Simulation summary

RPBE//rev-vdW-DF2 predicts that the bond-breaking step HCOOH* → CHOH* + O* on fluorine-precovered rhodium (111), 9.9 F nm⁻² (1.01 nm² surface supercell) (remark: not checked against measurements) has an energy change of the surface reaction, each species adsorbed on its own of 1.27 eV. HSE06-D3(BJ)//r2SCAN+rVV10 gives the etch step (*N)Si(OH)3 + H2O(g) → *NH + Si(OH)4(g) (H2O breaking the last Si-N back bond; once the site has reacted with 2 H2O) on amorphous Si3N4 with 4.3 NH2 and 4.3 NH per nm² (at the Si that starts bonded to O at 1.63, O at 1.64, O at 1.64 and N at 1.71 Å, whose 1.71 Å bond breaks, 1.16 nm² cell) (remark: not checked against measurements; its edge-sharing tetrahedra may be unusually reactive; one patch of a glass that a learned potential made; one site of one small amorphous model; the surface is metastable, as it has a lower form) an overall reaction energy (isolated reactants to isolated products) of 0.73 eV, a relative energy of the adsorbed product state (separated reactants = 0) of -0.02 eV and a desorption energy E<sub>des</sub> of the volatile product of 0.75 eV. r2SCAN+rVV10//rev-vdW-DF2 gives the reaction Al(C2H5)(Cp)* → Al(Cp)* + C2H5* on Al-terminated NiAl(100) (remark: this method puts whole depositions too far uphill; an adsorbate's ring lies on the surface, and has nearly left its metal) an energy change of the surface reaction, each species adsorbed on its own of -0.48 eV. optB88-vdW//rev-vdW-DF2 predicts that the reaction Ru(cyclo[CCHCHCHCH])* → Ru* + cyclo[CCHCHCHCH]* on Ru/Si-terminated CsCl-type RuSi(110) precovered with 14.4 Si per nm² (0.97 nm² surface supercell) (remark: this method puts whole depositions too far uphill; the surface itself rearranges; the layer rearranges into a higher form than its reference, and a lower one may exist; an adsorbed state may be short-lived) has an energy change of the surface reaction, each species adsorbed on its own of 0.04 eV.